PbZn₃STe₃ (R3m, No. 160), on the lattice of HgZn3STe3
functional: HISS
theoretical E_g^dir: 1.625 eV

Li₂HfWO₆ (R-3, No. 148)
functional: TPSSh
theoretical E_g^dir: 3.966 eV

ordered Ge₀.₂₅Si₀.₇₅ (Cmcm, No. 63), -2.25% biaxial strain in the (001) plane
functional: DFT (PBEsol)
remark: doubtful: the gap is so narrow that the bands may be crossed or inverted
theoretical E_g^dir: 0.059 eV

huanzalaite (magnesium tungstate), +2% biaxial strain in the (001) plane
functional: hybrid DFT (HSE06)
theoretical E_g^dir: 5.005 eV
total energy per atom referenced to zero strain: 6.460 meV per atom
mean biaxial stress (tension positive): 4.532 GPa
observed: unstrained MgWO4 (wolframite, P2/c): band gap = 4.06 eV (direct, optical absorption)

AgIn₂PSe₂ (I-4m2, No. 119)
functional: hybrid DFT (HSE06)
theoretical E_g^dir: 0.854 eV

MgHg₂S₃ (Cc, No. 9), +2.4% uniaxial strain along [010]
functional: B3PW91
theoretical E_g^dir: 1.841 eV

ordered Ba₀.₅Ca₀.₅Se (P6₃/mmc, No. 194)
functional: hybrid DFT (HSE06)
theoretical E_g^dir: 3.351 eV

Rb₃BAs₂ (C2/c, No. 15)
functional: evGW@r²SCAN
theoretical E_g^dir: 3.275 eV